Calculated properties

r2SCAN predicts that rhombohedral BaSrPdSi [R3m] has a ΔHf of -0.60 eV atom⁻¹.
r2SCAN predicts that monoclinic Ba2SrPbSe4 [P2/m] has a static dielectric constant κ of 23.4.
DD-RSH-CAM gives tetragonal Li2GeMoN4 [I-4] ((001) plane strained biaxially by +2%) a theoretical bandgap energy of 3.43 eV.
SevenNet-0 (machine-learned potential) predicts that MnHfN2 [P3m1] has an average volume per atom of 12.2 Å³/atom.
HSE06 predicts that trigonal MgHgS2 [P3m1] has a theoretical Eg (direct) of 1.464 eV.
HSE06 predicts that tetragonal Ag2HgSiO4 [I-42m] has an average volume per atom of 14.6 Å³/atom.
r²SCAN+rVV10 predicts that monoclinic PbBr3 [C2/m] ([100]–[010] shear strain: +2.25%) has an average nearest-neighbor distance of 2.861 Å, a d_min(Pb–first shell) of 2.979 Å and a longest Pb bond length in the first coordination shell of 3.222 Å.
MN12-SX gives tetragonal Tl2HgSiSe4 [I-42m] ((100) plane strained biaxially by -1.5%) a theoretical Eg (direct) of 1.818 eV.
PET-OMat-S (machine-learned potential) predicts that tetragonal NbIrCo2 [P4/mmm] ((110) plane strained biaxially by -0.8%) has an energy relative to the unstrained structure of 2.774 meV/atom and an average in-plane stress (tensile positive) of -4.231 GPa.
HLE17 gives InAl4BAs6 [P3m1] a theoretical bandgap energy of 0.00 eV.
LAK predicts that Pb3SnSe4 [C2/m] has an average volume per atom of 30.9 Å³/atom.
HSE06 predicts that monoclinic SrCa5Te6 [C2/m] has an average volume per atom of 33.3 Å³/atom.